{"compound": "CdSnAsSb", "space_group": "Cc, monoclinic", "system": "(010) facet, 17.9 Å thick film", "method": "r2SCAN", "electron affinity χ [eV]": 4.37}
{"compound": "Pd5Ag", "space_group": "Cmmm, orthorhombic", "system": "(010) facet, 11.7 Å thick film", "method": "rev-vdW-DF2", "remark": "doubtful: it includes the strain energy of another functional's geometry", "γ_surf [J/m2]": 1.91}
{"compound": "HfCoSi", "space_group": "Pnma, orthorhombic", "system": "(001) facet, 10.5 Å thick film", "method": "r2SCAN+rVV10+SOC", "average DOS within approximately ±0.2 eV of the Fermi level [states/eV per atom]": 0.810}
{"compound": "Ca2MgCu3Sn4", "space_group": "C222", "system": "Hf substituting for Ca, 1 in 6", "method": "LDA", "remark": "doubtful: it includes the strain energy of another functional's geometry", "substitution energy [eV]": 1.97}